Calculated properties

LiReO₄ (Fd3̄m) | r²SCAN | net magnetization 0.0 μB/atom
YNi (Cmcm) | r²SCAN | net magnetization 0.0 μB/atom
Y₂CoRuI (P6₃mc) | r2SCAN+rVV10 (remark: the magnetic order is undecided) | net magnetization 0.4 μB/atom
SbCl₃ (P6₃/m) | r2SCAN+rVV10 | net magnetization 0.0 μB/atom